Computed values

According to r2SCAN, Cs2NaAsF6 (No. 225) has an average atomic basin volume of cesium from Bader analysis of 31.6 Å3, an average atomic basin volume of sodium from Bader analysis of 8.5 Å3, an average atomic basin volume of arsenic from Bader analysis of 10.8 Å3 and an average atomic basin volume of fluorine from Bader analysis of 15.3 Å3.
At the r2SCAN level, Hf5CN4 (No. 87) shows a total DOS at the Fermi energy calculated with SOC of 0.28 per eV per atom and a cohesive energy per atom with spin-orbit coupling (SOC) of 7.45 eV/atom.
According to r2SCAN, HfNiIrGa (I-4m2) has an electronic density of states at the Fermi level N(EF) of 0.33 per eV per atom.
At the r2SCAN level, Rb4Y3PuO8 (No. 166) shows a calculated band gap with SOC of 0.48 eV.
According to r2SCAN, calcium orthotellurate (No. 148) has a nearest-neighbour bond length d(Te–O) of 1.93 angstrom and a nearest-neighbour bond length d(Ca–O) of 2.30 angstrom.
At the GW (G0W0 from r2SCAN) level, MgNiGeO4 (No. 74) shows a calculated smallest direct band-gap energy Eg,dir of 4.26 eV, a calculated band gap with SOC of 4.23 eV, a spectral weight of the quasiparticle peak at the VBM of 0.69 and a quasiparticle weight at the conduction band minimum of 0.82.
According to r2SCAN+U, Ba3VO5 (No. 130) has an average atomic basin volume of barium from Bader analysis of 23.6 Å3, an average atomic basin volume of vanadium from Bader analysis of 8.3 Å3 and an average atomic basin volume of oxygen from Bader analysis of 15.9 Å3.
According to r2SCAN, ThCr2Si2-type TlCo2S2 has an unscreened plasma frequency of 2.21 eV, an rms Fermi velocity ⟨v_F²⟩^(1/2) of 3.05 ×10⁵ m/s, a bulk resistivity × electron mean free path of 33.1 ×10⁻¹⁶ Ω m², a lowest Drude plasma frequency of 0.33 eV, a maximum plasma energy ħω_p of 2.70 eV and a figure of merit ρλ along the optimal transport axis of 22.3 ×10⁻¹⁶ Ω m².
At the r2SCAN level, Sc6CoAl3 (No. 11) shows a nearest-neighbour bond length d(Sc–Co) of 2.66 angstrom and a nearest-neighbour bond length d(Sc–Al) of 2.85 angstrom.
According to r2SCAN+rVV10 shifted to the HSE06 gap, Ag2SiTeS4 (P1) has a calculated absorption threshold measured from the band-gap energy of 0.11 eV, an energy at which direct absorption first reaches 10 per micrometre of 2.19 eV, a direct contribution to the absorption coefficient at 589 nm of 4.9 per μm and a limiting efficiency of a 0.5-micrometre-thick solar cell based on the direct absorption spectrum of 21.1 %.
At the r2SCAN level, VPdAu (No. 15) shows a total DOS at the Fermi energy calculated with SOC of 0.34 per eV per atom.
At the r2SCAN shifted to the HSE06 gap level, K2BaNb2O7 (No. 139) shows a no(589 nm) of 2.10 and a refractive index along the c axis at 589 nm of 2.14.
At the r2SCAN+rVV10 level, La3Bi2Se (No. 71) shows a lanthanum 5d density of states at the Fermi energy per eV per lanthanum atom of 0.52, a lanthanum 4f density of states at the Fermi energy per eV per lanthanum atom of 0.095, a bismuth 6s density of states at the Fermi energy per eV per bismuth atom of 0.002, a bismuth 6p density of states at the Fermi energy per eV per bismuth atom of 0.089 and a selenium 4p density of states at the Fermi energy per eV per selenium atom of 0.037.
At the r2SCAN+rVV10 level, Rb4Pu3HfTe8 (No. 166) shows a total DOS at the Fermi energy calculated with SOC of 0.93 per eV per atom.
According to r2SCAN, Er3Cu4Sn4 (No. 12) has a λ at the reflectance dip of 600 nm and a reflectance at the dip of 47 %.
At the r2SCAN level, Ca2Pt3AgSi4 (No. 115) shows a 5d orbital population per Pt atom (occupied states) of 9.0, a Pt 5d-band center vs. EF (occupied states) of -4.35 eV, a 4d orbital population per Ag atom (occupied states) of 9.7, an Ag 4d-band center vs. EF (occupied states) of -5.86 eV, a 3p orbital population per Si atom (occupied states) of 3.1 and a Si 3p-band center vs. EF (occupied states) of -3.77 eV.
According to r2SCAN, Ta2Nb7 (No. 12) has a cell volume per atom of 18 Å³/atom.
At the r2SCAN with spin–orbit coupling level, RbTlCeCl6 (No. 163) shows an Eg (r2SCAN+SOC) of 1.16 eV.
At the r2SCAN with spin–orbit coupling level, Sr3CeTh2P6 (No. 12) shows a hole-band spin splitting of 0.00 meV, a k-linear spin-splitting coefficient of the valence band of 0.00 eV Å, a CB spin splitting of 0.00 meV and a conduction-band spin-splitting coefficient α of 0.00 eV Å.
At the r2SCAN level, Y2Rh2Zn (C2/c) shows a ΔEf of -0.8 eV/atom.
According to r2SCAN, La12ScIn3 (No. 123) has a magnetic moment per atom of 0.0 μB per atom.
At the r2SCAN level, LaTaSi (No. 129) shows a C11 of 134 GPa, a C12 of 98.6 GPa, a C13 of 36.8 GPa, a C33 of 92.8 GPa, a C44 of 43.8 GPa and a C66 of 80.8 GPa.
At the r2SCAN level, Mg5Ag2In (No. 140) shows a reflectance at a wavelength of 450 nm of 85 %, a reflectance at a wavelength of 550 nm of 85 %, a reflectance at a wavelength of 633 nm of 85 % and a reflectance at a wavelength of 650 nm of 84 %.
At the r2SCAN level, Pt2Ag5Au5 (No. 12) shows a ΔEf of -0.1 eV/atom.
At the r2SCAN level, TlPu3F10 (No. 12) shows a magnetic moment per atom of 1.1 μB per atom.
At the r2SCAN level, ScZrRh (No. 63) shows a C44 of 57.7 GPa, a C55 of 42.9 GPa and a C66 of 64.2 GPa.
At the r2SCAN level, La5Ga (No. 12) shows an electronic density of states at the Fermi level N(EF) of 1.07 per eV per atom.
According to r2SCAN, La2MgAu4Si3 (No. 115) has a reflectance at a wavelength of 450 nm of 51 %, a reflectance at a wavelength of 550 nm of 50 %, a reflectance at a wavelength of 633 nm of 47 % and a reflectance at a wavelength of 650 nm of 47 %.
At the r2SCAN shifted to the HSE06 gap level, NpHfN2Te (P21/m) shows a calculated absorption threshold measured from the band-gap energy of 0.15 eV, an energy at which direct absorption first reaches 10 per micrometre of 1.98 eV, a direct contribution to the absorption coefficient at 589 nm of 19 per μm and a limiting efficiency of a 0.5-micrometre-thick solar cell based on the direct absorption spectrum of 27.5 %.
At the r2SCAN level, PrPdGa (Pnma) shows a compression modulus of 90 GPa.
According to r2SCAN+U, CaYMn2O6 (No. 26) has an electronic density of states at the Fermi level N(EF) of 0.15 per eV per atom.
At the r2SCAN+rVV10 level, AgBiTe2 (Pnma) shows a conduction-band density-of-states effective mass of 0.19 mₑ, an effective density of states in the conduction band at 300 K of 2.1e+18 cm⁻³, a spacing of the two lowest CBs of 0.11 eV, a mh of 0.85 mₑ, a mdh* of 2.2 mₑ and a 300 K effective density of valence-band states NV of 8e+19 cm⁻³.